[r2SCAN meta-GGA] rhombohedral yttrium aluminum sulfide (Y9Al5S21) (R3, no. 146): hydrostatic piezoelectric coefficient = 4.7 pC/N, least principal strain coefficient in a field along the polar axis = -3.3 pC/N, largest piezoelectric shear coefficient = 11.6 pC/N, largest coupling of a shear thickness vibration = 2.8 %
[r2SCAN meta-GGA] Cd4ZnS5 (Cmc21): hydrostatic piezoelectric coefficient = 0.1 pC/N, least principal strain coefficient in a field along the polar axis = -4.32 pC/N, largest piezoelectric shear coefficient = 12.0 pC/N, largest coupling of a shear thickness vibration = 4.2 %